{"formula": "Sc2InO(131) surface", "sg": "Cmcm, No. 63", "xc": "r2SCAN+rVV10", "E_surf [J/m2]": 1.4}
{"formula": "Sr16Ge3As2Te7", "sg": "P1", "case": "(001) surface", "xc": "r2SCAN+rVV10", "remark": "may be polar", "E_surf [J/m2]": 0.7}
{"formula": "Sr2CaTeO6(011) surface", "sg": "P21/c, No. 14", "xc": "DFT-r2SCAN", "E_surf [J/m2]": 1.2}
{"formula": "barium oxide(0001) surface", "sg": "P63/mmc, No. 194", "xc": "DFT-r2SCAN", "E_surf [J/m2]": 0.3}
{"formula": "AgTaS3(011) surface", "sg": "Cmcm, No. 63", "xc": "r2SCAN+rVV10", "E_surf [J/m2]": 0.5}
{"formula": "Sr2La2Mg2TaSbO12(01-1) surface", "sg": "P1, No. 1", "xc": "DFT-r2SCAN", "E_surf [J/m2]": 1.4}
{"formula": "Ba15EuSc16O40(001) surface", "sg": "Pm, No. 6", "xc": "DFT-r2SCAN", "E_surf [J/m2]": 1.0}
{"formula": "BaAl2Te4(012) surface", "sg": "P2/m, No. 10", "xc": "r2SCAN+rVV10", "E_surf [J/m2]": 0.4}
{"formula": "ScHf5N3(221) surface", "sg": "C2/m, No. 12", "xc": "DFT-r2SCAN", "E_surf [J/m2]": 2.1}
{"formula": "cesium nitrate(110) surface", "sg": "Pnma, No. 62", "xc": "r2SCAN+rVV10", "E_surf [J/m2]": 0.3}
{"formula": "Bi3ScO6(11-20) surface", "sg": "R-3, No. 148", "xc": "DFT-r2SCAN", "E_surf [J/m2]": 0.3}
{"formula": "CaCuAl(11-22) surface", "sg": "P-6m2, No. 187", "xc": "DFT-r2SCAN", "remark": "perhaps lowered by a distortion", "E_surf [J/m2]": 0.8}
{"formula": "ordered Li3Sr0.5Ca1.5PN4(11-1) surface", "sg": "P21/c, No. 14", "xc": "DFT-r2SCAN", "remark": "may be polar", "E_surf [J/m2]": 1.0}
{"formula": "AgInSeS(110) surface", "sg": "I212121, No. 24", "xc": "r2SCAN+rVV10", "E_surf [J/m2]": 0.5}
{"formula": "Zr11NbSn6(0001) surface", "sg": "P-31m, No. 162", "xc": "DFT-r2SCAN", "E_surf [J/m2]": 1.5}
{"formula": "TiTaN2(10-11) surface", "sg": "P63/mmc, No. 194", "xc": "DFT-r2SCAN", "E_surf [J/m2]": 2.2}
{"formula": "defect pyrochlore CsTaTeO6(013) surface", "sg": "Imma, No. 74", "xc": "DFT-r2SCAN", "remark": "may be polar", "E_surf [J/m2]": 1.2}
{"formula": "Li2RuAl(111) surface", "sg": "F-43m, No. 216", "xc": "DFT-r2SCAN", "E_surf [J/m2]": 1.1}
{"formula": "FeGaB", "sg": "Cmcm", "case": "(010) surface", "xc": "DFT-r2SCAN", "E_surf [J/m2]": 0.6}
{"formula": "Lu5CdSc5SiO18(010) surface", "sg": "P1, No. 1", "xc": "DFT-r2SCAN", "E_surf [J/m2]": 1.3}
{"formula": "Ti2OsIr2Ge2(110) surface", "sg": "I-42d, No. 122", "xc": "DFT-r2SCAN", "E_surf [J/m2]": 2.0}
{"formula": "ThRuTe(100) surface", "sg": "F-43m, No. 216", "xc": "DFT-r2SCAN", "E_surf [J/m2]": 0.9}
{"formula": "ThGeO4", "sg": "I41/a", "case": "(103) surface", "xc": "DFT-r2SCAN", "E_surf [J/m2]": 1.2}
{"formula": "TiWFe4Al2(101) surface", "sg": "P4/mmm, No. 123", "case": "no spin", "xc": "DFT-r2SCAN", "E_surf [J/m2]": 3.8}